DFT results

When Ta₃Al [Cmcm] is calculated with DFT (r2SCAN), the ΔHf is -0.19 eV per atom. In the lab, Ta3Al (phase not stated) shows a formation enthalpy of -37.2 kJ/mol (298 K, Knudsen effusion mass spectrometry).

We ran r²SCAN+rVV10 shifted to the HSE06 gap on KTlPb2Br6 [R3] and found that its energy at which direct absorption first reaches 1 per micrometre is 3.28 eV, its computed absorption onset energy minus bandgap is 0.02 eV, its energy at which direct absorption first reaches 10 per micrometre is 3.71 eV, its α_dir(589 nm) is 0.00 per μm and its ideal solar cell efficiency for a 0.5 μm thick absorber with direct absorption only is 2.3 %.

We ran r²SCAN+U on PbFeP₂O₇ [P2₁/c] and found that its dNN(P–O) is 1.52 Å, its dNN(Fe–O) is 2.01 Å and its dNN(Pb–O) is 2.45 Å.

When K2Tl3PuO6 [C2/m] is calculated with hybrid DFT (HSE06), the computed Eg^dir is 2.13 eV.

We ran DFT (r2SCAN) on MoCr₇ [R3̄m] and found that its N_4d(EF) of Mo in states/(eV·Mo atom) is 0.12 and its N_3d(EF) of Cr in states/(eV·Cr atom) is 0.11.

We ran DFT (r2SCAN) on Y₂NbRu₅B₂ [P4/mbm] and found that its ⟨V_Bader⟩(Y) is 12.9 Å3, its ⟨V_Bader⟩(Nb) is 13.7 Å3, its ⟨V_Bader⟩(Ru) is 17.6 Å3 and its ⟨V_Bader⟩(B) is 8.4 Å3.

When Co3Pd5 [P4/mmm] is calculated with DFT (r2SCAN), the N_3d(EF) of Co in states/(eV·Co atom) is 1.14 and the N_4d(EF) of Pd in states/(eV·Pd atom) is 0.38.

When SrCu₂GaSe₄ [I4̄2m] is calculated with DFT (r2SCAN), the principal component of the electric field gradient at the strontium site is 0.01 ×10²¹ V/m², the principal component of the electric field gradient at the copper site is 1.64 ×10²¹ V/m², the asymmetry parameter η of the Cu EFG tensor is 0.00, the size of the Cu NMR quadrupolar coupling CQ is 8.71 MHz, the position of the highest-frequency peak in the copper NQR spectrum is 4.36 MHz and the principal component of the electric field gradient at the gallium site is -0.12 ×10²¹ V/m².

We ran DFT (r2SCAN) on Ca₃BiO₃Cl₃ [Pnma] and found that its me* (DOS) is 11 mₑ, its conduction-band effective DOS at 300 K is 9.3e+20 cm^-3, its energy offset of the second conduction band from the first is 0.00 eV, its hole effective mass mp* is 7.4 mₑ, its hole DOS effective mass is 7.2 mₑ and its effective density of states in the valence band at 300 K is 4.8e+20 cm^-3.

When AgAu₃Sn [Cmcm] is calculated with DFT (r2SCAN), the ΔHf is -0.03 eV per atom.

When RuIrPd [P3m1] is calculated with DFT (r2SCAN), the G is 128 GPa, the modulus of elasticity is 333 GPa, the transverse contraction ratio is 0.30, the calculated density is 15.6 g/cm3, the bulk modulus under hydrostatic loading is 283 GPa and the Ranganathan–Ostoja-Starzewski anisotropy index is 0.66.

When K3Tl3CrBr8 [C2/m] is calculated with r²SCAN+U+rVV10, the hole mass mh at 21 degrees from [101] is 7.1 mₑ, the hole effective mass along b is 16 mₑ and the hole mass mh at 13 degrees from [101̄] is 19 mₑ.

When SrAs₂O₆ [C2/c] is calculated with DFT (r2SCAN), the me* (DOS) is 0.48 mₑ, the conduction-band effective DOS at 300 K is 8.4e+18 cm^-3, the energy offset of the second conduction band from the first is 1.51 eV, the hole effective mass mp* is 2.2 mₑ, the hole DOS effective mass is 3.6 mₑ and the effective density of states in the valence band at 300 K is 1.7e+20 cm^-3.

When Rb₂LiGeBr₅ [Cmc2₁] is calculated with r²SCAN with spin–orbit coupling, the valence-band spin splitting is 4 meV and the SOC-induced conduction-band spin splitting is 0.00 meV.

When Cd(NH₃)₂B₆O₁₀N₂H₆ [Fdd2] is calculated with r²SCAN+rVV10 shifted to the HSE06 gap, the long-wavelength index of refraction is 1.63, the electronic part of the relative permittivity (εel) is 2.67, the refractive index n (λ = 589 nm) is 1.64, the optical birefringence (λ → ∞) is 0.029, the optical anisotropy Δn (589 nm) is 0.030 and the Abbe value is 79.

When Sr₂Pt₃InSn₄ [P4̄m2] is calculated with DFT (r2SCAN), the ratio of absorption cross-section to particle volume for a small sphere suspended in water at wavelengths of 400 to 700 nm is 23 μm²/μm³ and the ratio of absorption cross-section to particle volume for a small sphere suspended in water at wavelengths of 700 to 1350 nm is 7.3 μm²/μm³.

When Nb₂Te₆I [P2₁/c] is calculated with r²SCAN+rVV10, the hole mass mh at 2 degrees from [101] is 0.72 mₑ, the hole mass mh at 4 degrees from [101̄] is 3.5 mₑ and the hole effective mass along b is 4.8 mₑ.

When Y₂FeNiC [P4/mmm] is calculated with DFT (r2SCAN), the resistivity–mean free path product along the worst axis is 33.3 ×10⁻¹⁶ Ω m².

We ran r²SCAN+rVV10 shifted to the HSE06 gap on Tl₂CeS₃ [C2/m] and found that its refractive index (589 nm, 3° from c) is 3.17, its refractive index along the b axis at 589 nm is 3.27 and its index of refraction at 589 nm approximately perpendicular to the bc-plane is 3.44.

We ran DFT (r2SCAN) on NbVAl₂ [P4/mmm] and found that its magnetic moment is 0.00 μ_B/atom.

We ran DFT (r2SCAN) on Li₆TlIrO₆ [R3̄m] and found that its me* (DOS) is 8.8 mₑ, its conduction-band effective DOS at 300 K is 6.6e+20 cm^-3, its separation between the lowest conduction band and the next one of the same spin is 0.00 eV, its hole effective mass mp* is 7.9 mₑ, its hole DOS effective mass is 9.4 mₑ and its effective density of states in the valence band at 300 K is 7.2e+20 cm^-3.

When Mn₃Sn [Pmmn] is calculated with DFT (r2SCAN), the ⟨V_Bader⟩(Mn) is 14.1 Å3 and the ⟨V_Bader⟩(Sn) is 22.5 Å3.

When TiNiRhPt [Pmmm] is calculated with DFT (r2SCAN), the real part of the dielectric function at 633 nm is 13 and the optical dielectric constant (imaginary part, 633 nm) is 52.

We ran DFT (r2SCAN) on Ca₂PdIn₃ [P6₃/mmc] and found that its unscreened Drude plasma energy is 4.11 eV, its smallest eigenvalue of the unscreened plasma frequency tensor is 3.79 eV, its energy of the lowest plasmon mode is 11.41 eV, its quasi-static Q_LSPR (−ε1/ε2) at 633 nm is 0.59, its opaque-surface solar absorptance α_sol is 37 % and its visible light transmittance of a 10 nm film is 32 %.

When Au₅Si [Cm] is calculated with DFT (r2SCAN), the CIE 1976 lightness is 85, the color coordinate a* is -2, the colour coordinate b* is 7 and the C* value in CIELAB color space is 8.

When Sc₂Ni₂Sn [P4/mbm] is calculated with DFT (r2SCAN), the D(EF) with spin-orbit interaction is 0.70 per eV per atom.

When AcAu₂In₂ [I4/mmm] is calculated with DFT (r2SCAN), the n(Ac 6d) per atom summed over filled states is 2.1, the band center ε_6d − EF of occupied Ac states is -2.68 eV, the n(Ac 5f) per atom summed over filled states is 0.4, the band center ε_5f − EF of occupied Ac states is -2.99 eV, the n(Au 5d) per atom summed over filled states is 9.5 and the band center ε_5d − EF of occupied Au states is -4.87 eV.

We ran r²SCAN+rVV10 shifted to the HSE06 gap on C₁₄H₁₃N₅OZn [P1̄] and found that its long-wavelength index of refraction is 1.85, its electronic part of the relative permittivity (εel) is 3.43, its refractive index n (λ = 589 nm) is 1.92, its optical birefringence (λ → ∞) is 0.389, its optical anisotropy Δn (589 nm) is 0.440 and its Abbe value is 16.

We ran DFT (r2SCAN) on Ga₂Al [C2/m] and found that its G is 28.4 GPa, its modulus of elasticity is 75.2 GPa, its transverse contraction ratio is 0.32, its calculated density is 5.40 g/cm3, its bulk modulus under hydrostatic loading is 70.4 GPa and its Ranganathan–Ostoja-Starzewski anisotropy index is 0.26.

We ran DFT (r2SCAN) on La₁₁Ni₄In₉ [Cmmm] and found that its principal component of the electric field gradient at the nickel site is 7.95 ×10²¹ V/m², its asymmetry parameter η of the Ni EFG tensor is 0.61, its size of the Ni NMR quadrupolar coupling CQ is 31.1 MHz and its position of the highest-frequency peak in the nickel NQR spectrum is 16.5 MHz.

When Tl₃CrPu₂Se₆ [C2/m] is calculated with r²SCAN+rVV10, the volume per atom is 27.6 Å³ per atom.

When Ni₂RhZn₃ [Cmmm] is calculated with DFT (r2SCAN), the unscreened Drude plasma energy is 5.02 eV, the smallest eigenvalue of the unscreened plasma frequency tensor is 4.52 eV, the energy of the lowest plasmon mode is 13.95 eV, the quasi-static Q_LSPR (−ε1/ε2) at 633 nm is 0.31, the opaque-surface solar absorptance α_sol is 39 % and the visible light transmittance of a 10 nm film is 27 %.